| Compound | Space group | System | Method | Remark | Result |
|---|---|---|---|---|---|
| F–Sb pair (neutral atoms, isolated) | - | lowest-energy state found, with respect to the isolated atoms | scalar-relativistic LDA | not checked against measurements | potential energy of interaction with the atoms 1.1 Å apart 41.04 eV; potential energy of interaction with the atoms 1.2 Å apart 21.91 eV; potential energy of interaction with the atoms 1.3 Å apart 10.20 eV; potential energy of interaction with the atoms 1.4 Å apart 3.156 eV; potential energy of interaction with the atoms 1.5 Å apart -0.994 eV; potential energy of interaction with the atoms 1.6 Å apart -3.360 eV |
| non-crystalline HfO<sub>2</sub> with 6.7 surface OH groups per square nanometer | - | reaction O-H* + Ru(tmm)(CO)3 → O-Ru(CO)3(tmm·H)* (Ru(tmm)(CO)3 = tricarbonyl(trimethylenemethane)ruthenium) at a full inhibitor layer of trimethoxy(propyl)silane (bound by Si(nPr)(OMe)3 + H* → SiC5H13O2* + CH4O; 2.5 per nm²), less one molecule per cell,, simulation cell cross-section 1.19 nm² | r2SCAN+rVV10 | not checked against measurements; one patch of a glass that a learned potential made | apparent barrier (transition state vs. separated reactants) 0.81 eV; E<sub>TS</sub> − E<sub>IS</sub>, with the adsorbed state as initial state (IS) 1.51 eV; shift of the transition-state energy by the inhibitor, inhibited less uninhibited surface, each at its best site 0.51 eV |
| a-InGaZnO<sub>4</sub> obtained at a quenching rate of 3 K ps⁻¹ | - | O atom (bonded to 1 In, 1 Ga and 1 Zn at 1.83 to 2.02 Å), defect-free, melt-quenched sample 5 | LAK on r2SCAN geometries | such values missed their lab check; a learned potential made the glass | C_Q(¹⁷O) 4.74 MHz |
| amorphous mixed oxide of indium, gallium and zinc in the atomic proportions 3:1:2 | - | In atom (neighbours O at 2.08, 2.09, 2.11, 2.12 and 2.25 Å; nearest metal Ga at 3.12 Å; 4.31 Å from the defect) at an O vacancy (charge +1; the missing O was bonded to 1 In, 2 Ga and 1 Zn; nearest metals In at 1.8 Å, Ga at 2.1 Å, Zn at 2.1 Å, Ga at 2.2 Å and In at 3.8 Å) | LAK on r2SCAN geometries | not checked against measurements; a learned potential made the glass; it may ionize in a larger cell; the isotropic part lacks core polarization; this form is never the stable one in HSE06 | A<sub>iso</sub>(¹¹⁵In) 87.0 MHz; weakest principal hyperfine coupling to the indium-115 nucleus 85.0 MHz; middle eigenvalue of the In-115 hyperfine matrix (ordered by magnitude) 86.0 MHz; principal value of A(¹¹⁵In) with the largest magnitude 91.0 MHz |
| clean TaC(100) surface with an adsorbed Pt_6 cluster | - | minimum-energy configuration found, non-reacted with the surface | r2SCAN+rVV10 | this method missed its lab check; a larger cell may hold a lower, longer shape | ΔE for detaching one adatom to infinite separation on the surface 0.67 eV |
| the gas-phase ion-pair formation e⁻ + [ZnF2]2 → ZnF2⁺ + ZnF2⁻ + e⁻ | - | - | B2GP-PLYP-D3(BJ)//ωB97X-D3(BJ) | not checked against measurements | 0 K thermochemical threshold energy 14.13 eV |
| magnesium oxide (MgO) | Fm-3m | Co at the Mg position, charge state +1, free-carrier scattering neglected | r2SCAN + T-matrix and Boltzmann transport | this method missed its lab check on dopants that give free carriers; the defect's scattering is probably a little low | number density of defects degrading the 300 K lattice thermal conductivity by 10% 7.6e+19 cm^-3 |
| clean Si-Co-Si trilayer-terminated CoSi<sub>2</sub>(111) | - | surface Si atom (bonded to 3 Co and 2 Si, and to N of the adsorbate; level with the adsorbate-free surface's top heavy atom; one of 2 alike) beside intact adsorbed SiH(NMe2)3, surface coverage 0.91 nm⁻² | PBEsol ΔSCF on r2SCAN+rVV10 geometries | its lab check passed, but had no case like this; at best metastable, as a reacted form is lower | Si 2p3/2 BE (vs. E<sub>F</sub>, one-point calibration to experiment) 99.58 eV; silicon 2p3/2 core-electron binding energy shift (ΔCEBE) from the same level in the substrate 0.01 eV |
| amorphous mixed oxide of indium, gallium and zinc in the atomic proportions 5:1:6 | - | Zn atom (bonded to 4 O at 1.94 to 1.99 Å), defect-free, melt-quenched sample 2 | HSE06 on r2SCAN geometries | such values missed their lab check; a learned potential made the glass | ⁶⁷Zn quadrupole coupling C_Q (eQV_zz/h) 17.7 MHz |
| bare Ru(0001) | - | reaction SiH3(NiPr2) → SiH2(NiPr2)* + H* (SiH3(NiPr2) = (diisopropylamino)silane) at a full inhibitor layer of aniline (bound by aniline → C6H6N* + ½ H2; 1.9 per nm²), less one molecule per cell,, 1.57 nm² cell, gas at 10 Pa | transition-state theory on r2SCAN+rVV10 | not checked against measurements; an upper limit; other bonds change too; with estimated vibrations | base-10 logarithm of the per-site net rate in s⁻¹ at 150 °C, assuming no competing reactions 4.3; base-10 logarithm of the per-site net rate in s⁻¹ at 250 °C, assuming no competing reactions 4.3; base-10 logarithm of the per-site net rate in s⁻¹ at 350 °C, assuming no competing reactions 4.3 |
| AlN(10-10) surface carrying 4.3 adsorbed hydrogen atoms per nm², with no adsorbates beforehand | - | removal of one surface atom as NH3(g), 0.93 nm^2 surface supercell | HSE06//r2SCAN+rVV10 | not checked against measurements; an upper bound | ΔE<sub>removal</sub> at the most favorable site found, with any ligands drawn from the surface 5.72 eV |
| C at the coincidence interface of Ru(0001) with β-Si3N4(0001) | - | one solute atom per 1.58 nm², matched at 25:3 surface cells, rotated by 30°, Si3N4 strained by 2.6% and 2.6% | r²SCAN | not checked against measurements; an idealized interface, with no sites tried inside the Si3N4 | minimum segregation energy over all sites, relative to an interstitial site in bulk Ru (negative if bound) -1.25 eV |